First-principles data

| crystal | case | theory | remark | net Bader charge of the reacting W atom at the TS [e] | net Bader charge of the reacting O atom at the TS [e] | net Bader charge of the reacting Mo atom at the TS [e] | net Bader charge of the reacting Cl atom at the TS [e] |
|---|---|---|---|---|---|---|---|
| clean W(110) | reaction [C5H7O2]* + MoOCl4 → Cl* + [C5H7O2]MoOCl3* at a full inhibitor layer of acetylacetone (enol) (bound by Hacac → C5H7O2* + ½ H2; 2.7 per nm²), 1.48 nm² periodic slab model | r2SCAN+rVV10 | other bonds change too | 0.25 | -1.15 | 2.00 | -0.64 |